DFT results

When Al₃In₃P₄As₂ (Cm, no. 8) is calculated with DFT (PBE), the enthalpy of formation is -0.41 eV atom⁻¹.

We ran DFT (PBEsol) on ordered W₀.₅Mo₀.₅Si₂ (C2/m, no. 12) and found that its volume is 13.4 Å³ per atom.

When the (010) facet of ordered Ta₀.₅Nb₀.₅As₀.₅P₀.₅ (Imm2, no. 44) (film 8.5 angstroms in thickness) is calculated with DFT (PBE), the work function Φ is 4.69 eV.

We ran DFT-LDA on a neutral Al-site vacancy in Al₂Cu (P3̄m1, no. 164) (in the copper-rich limit, using a cell of 27 atoms) (remark: doubtful: it includes the strain energy of another functional's geometry) and found that its defect formation enthalpy ΔH_f is 1.26 eV.

When ZrPbO₄ (I4₁/amd, no. 141) is calculated with DFT (PBE), the calculated energy gap is 1.07 eV.

When an As atom occupying a Se lattice site (6-fold site) in a sheet of ordered Sb₂S₀.₅SeTe₁.₅ (1 out of 4) is calculated with r2SCAN meta-GGA, the lattice constant a is 4.129 Å, the lattice parameter b is 7.160 Å, the separation of the outermost nuclei along the surface normal is 7.024 Å, the mean dopant-site bond length (CN = 6) is 2.933 Å and the per-atom area change ΔA/A_0 is -1.184 %.

We ran r2SCAN meta-GGA on I substituting for Se (site 3 of 3) in a sheet of W2MoS3Se3 (16.7% I) and found that its cell spin magnetic moment is 1 μ_B and its maximum atom-resolved spin moment is 0.669 μ_B.

We ran r2SCAN meta-GGA on NbMo3Co8 (P-4m2) (remark: doubtful: it includes the strain energy of another functional's geometry) and found that its enthalpy of formation is 0.02 eV atom⁻¹.

We ran r2SCAN meta-GGA on the (101) surface of MoNi (P4/nmm) (10.9 Å film) (remark: doubtful: it includes the strain energy of another functional's geometry) and found that its E_surf is 2.80 J m⁻².

We ran CHGNet 0.3.0 (machine-learned potential) on the (11-20) surface of delafossite CuInO2 (R-3m) (5.0 Å film) and found that its E_surf is 0.53 J m⁻².

When Ta2MoCo (Fm-3m) is calculated with DFT (PBE) (remark: without LO-TO splitting), the ω_max(Γ) is 233 cm-1.

When an Al atom occupying a Si lattice site (next to 3 C) in GeSi₃C₃Sn (P3m1, no. 156) (1 out of 12) is calculated with DFT-LDA (remark: doubtful: it includes the strain energy of another functional's geometry), the substitution energy E_sub is -1.28 eV.